Calculated properties

We ran HSE06 + Boltzmann transport with a constant mean free path on L12 LaPb3 [Pm-3m] (r2SCAN structure) (remark: the same calculation in r2SCAN missed its lab check; the mean Hall coefficient's sign depends on the scattering that is assumed) and found that its low-field ordinary Hall constant at 295 K (positive if hole-like) is 1.34 ×10⁻¹⁰ m³/C.
We ran HSE on C on Al's site in α-Al2O3 [R-3c] (remark: this charge state isn't settled) and found that its distance between C and its nearest neighbor O in the -4 charge state is 1.35 angstrom, its off-center displacement of C (charge state -4) is 1.69 angstrom, its distance between C and its nearest neighbor O in the -5 charge state is 1.48 angstrom and its off-center displacement of C (charge state -5) is 1.75 angstrom.
We ran r²SCAN+rVV10 on an unsupported (001) nanosheet comprising 3 cationic layers of m-Hf0.5Zr0.5O2 (P21/c) (alternating Hf and Zr planes, bare surfaces) (remark: not checked against measurements; it may have no barrier to the lower form; only metastable) and found that its absolute in-plane polar displacement of the cations with respect to the anions at mid-film is 0.035 angstrom and its abs. OOP polar displacement, cations vs. anions, film center is 0.001 angstrom.
When gaseous GeCl3(OEt) (name: trichloro(ethoxy)germane) is calculated with ωB97X-D3(BJ), the largest chlorine–germanium–oxygen bond angle is 111 °.
When bare Ni(100) following sulfur adsorption, 12.5 × 10¹⁴ cm⁻² S added (simulation cell with a 0.96 nm² cross-section parallel to the surface) is calculated with RPBE//r²SCAN+rVV10 (remark: a rebuilt layer, which a real surface needn't reach; its electronic state is in doubt; r2SCAN+rVV10 missed its lab check on level shifts; this coverage is unstable against its neighbours, or a lower structure was missed), the vacuum level relative to the Fermi level is 5.13 eV and the ΔWF vs. unmodified surface is 0.35 eV.
We ran ωB97M(2)//PBE0-D3(BJ) on the gas-phase reaction Sr(allyl)2 → Sr(allyl) + allyl (remark: not checked against measurements) and found that its bond dissociation energy at 298 K (as an enthalpy) is 229.9 kJ/mol.
When Ge on Si's site next to a vacancy of C in 4H-SiC [P63mc] (4H polytype, charge -1, spin 1/2, on the hexagonal site of C and the hexagonal site of Si, about C1 symmetry, nucleus: C with 4 Si at 1.87 to 1.89 Å, 4.81 Å from the atom with the most spin) is calculated with r²SCAN on HSE06 geometries (remark: in a test radical the isotropic part was over 25% off the all-electron value), the A_iso(¹³C) is 24.9 MHz and the ¹³C anisotropic hyperfine parameter b (A∥ = a + 2b) is 3.36 MHz.
When the 96 O atoms in amorphous In-Ga-Zn oxide (In:Ga:Zn = 5:1:3) (defect-free, quenched sample 3) is calculated with r²SCAN (remark: not checked against measurements; a learned potential made the glass), the average initial-state chemical shift in O 1s binding energy for the 3 atoms coordinated to 3 In and 1 Ga, with respect to the mean over all oxygen atoms is 0.21 eV, the average initial-state chemical shift in O 1s binding energy for the 17 atoms coordinated to 3 In and 1 Zn, with respect to the mean over all oxygen atoms is 0.01 eV, the mean O 1s core-level binding-energy shift in the initial-state approximation for the 11 sites bonded to 4 In, with respect to the mean of all O sites is 0.16 eV, the average O 1s binding energy of the 5 atoms bound to 1 In, 1 Ga and 1 Zn relative to that of all O atoms (initial-state approximation) is 0.04 eV, the average O 1s binding energy of the 3 atoms bound to 1 In, 1 Ga and 2 Zn relative to that of all O atoms (initial-state approximation) is 0.07 eV and the average initial-state chemical shift in O 1s binding energy for the 6 atoms coordinated to 1 In and 3 Zn, with respect to the mean over all oxygen atoms is 0.14 eV.
We ran CCSD(T)//ωB97X-D3(BJ) on the gas-phase dissociative electron attachment e⁻ + Me2O → OCH3 + CH3⁻ (parent molecule: dimethyl ether) (remark: not checked against measurements) and found that its 0 K thermochemical threshold energy is 3.47 eV.
When an In atom (neighbours O at 2.03, 2.12 and 2.16 Å; H at 1.71 Å; nearest metal Zn at 3.03 Å; 1.71 Å from the defect) at an O vacancy holding two H (charge +2; as one H on metal and a hydroxyl; the missing O was bonded to 2 In and 1 Zn; nearest metals In at 2.0 Å, Zn at 2.5 Å, Zn at 2.8 Å, Zn at 3.7 Å and Ga at 4.0 Å) in amorphous InGaZnO4 of low density (4.75 g/cm³) is calculated with r²SCAN (remark: not checked against measurements; a learned potential made the glass; includes a lasting rearrangement of the glass; without the cell's charged background, about 0.2 eV higher per unit of positive charge; with the core hole its sign may differ), the initial-state In 1s core-level binding energy shift relative to the In average in the defect-free film is 0.26 eV and the initial-state indium 1s core-electron binding energy minus that of the same atom without the defect is -0.07 eV.
When the ligand transfer O* + COF2 → O-COF* + F*, which hands F to a top Hf atom (originally bonded to 5 O) on bare amorphous HfO2 (1.19 nm² cell) is calculated with r²SCAN+rVV10 (remark: one patch of a glass that a learned potential made), the d(F–Hf) of the new bond in the product is 1.91 angstrom and the d(C–O) of the new bond in the product is 1.28 angstrom.
When the reaction O-GaMe2* + H2O → O-GaMe(OH)* + CH4 (co-reactant's ligand exchange; following O-H* + GaMe3 → O-GaMe2* + CH4; the grafted Ga is bonded to one O and one OH of the surface) on α-cristobalite SiO2(101) with 4.9 single silanols per nm² (1.63 nm² cell) is calculated with r²SCAN+rVV10 (remark: not checked against measurements), the adsorption energy before reaction, E(adsorbed) − E(separated) is -0.89 eV, the energy of the separated products relative to the separated reactants is -0.59 eV, the overall reaction energy at the best site found, separated reactants to separated products is -1.16 eV, the pre-desorption reaction energy, from separated reactants to adsorbed products is -0.78 eV and the E_des (product) is 0.19 eV.